DFT results

Au3In3Sn2, (110) film, about 10 Å thick ({110} on the underlying tetragonal axes), with Ag for the outermost In
functional: r2SCAN
density of states within about 0.2 eV of the Fermi energy: 0.309 states/eV per atom